[DFT-PBEsol] interstitial C at the Σ7 (321)[-111] symmetric tilt grain boundary in CsCl-type RuAl, 1.0 solute atoms per nm² (remark: not checked against measurements): E_seg at the most stable site vs. the same site type in bulk RuAl (negative if bound) = -1.22 eV